When Fe2Pt3Cu (P4/mmm) is calculated with PBEsol+DMFT, the highest long-lived on-site d-electron moment in the paramagnetic (PM) phase is 2.580 μ_B and the maximum instantaneous local moment of a d shell is 2.813 μ_B.
We ran PBEsol on substitutional Ni on the Al site (Ni_Al) (6-fold site) in CaAl2SiO6 (No. 9) (1/8 substitution) (remark: doubtful) and found that its substitutional energy is 6.4 eV.
We ran PBEsol on a (101) slab of Zr5Fe4Rh (No. 123) (9.3 Å thin film) and found that its surface energy per unit area is 2.6 J m⁻².
We ran r2SCAN+D3(BJ) on the (100) surface of K2ZnF4 (I4/mmm) (10.2 Å film) and found that its ionisation energy is 6.0 eV.
We ran r²SCAN on MnAl (Pm-3m) and found that its lattice parameter along the a axis is 3.026 Å. Experiment gives MnAl (Pm-3m) a = 2.98 Å (CsCl type).
We ran PBEsol on P substituting for S (4-fold site) in NaAsS2 (Cc) (1 in 16) and found that its substitutional energy is 1.8 eV.
We ran r²SCAN on Pd substituting for Ni (12-fold site) in Ti5Ni7 (P-3m1) (1 in 21) and found that its lattice parameter along the a axis is 4.816 Å, its unit-cell edge length c is 7.739 Å, its mean distance between the dopant and its 12 nearest neighbours is 2.664 Å and its change in cell volume per atom is 1.305 %.
When a (110) slab of SnPtGe (No. 216) (8.8 Å thin film) is calculated with PBEsol (remark: doubtful), the electron work function is 4.6 eV.
When a (11-20) slab of SrZnOTe (No. 186) (8.3 Å thin film) is calculated with PBEsol, the electron affinity χ is 2.3 eV.
We ran HSE06 on substitutional Sc on the Cu site (Sc_Cu) in delafossite YCuO2 (No. 166) (1/7 substitution) and found that its substitutional energy is -1.1 eV.
We ran HISS+SOC on Ti3MoSi4 (Cmc21) and found that its electronic density of states near the Fermi level (within about 0.4 eV) is 0.426 states/eV per atom.
When Sn substituting for Al (next to 6 Al and 6 Cu) in Cu3Al4 (R-3m) (25% Sn) is calculated with r²SCAN, the electronic density of states near the Fermi level (within about 0.4 eV) is 0.298 states/eV per atom.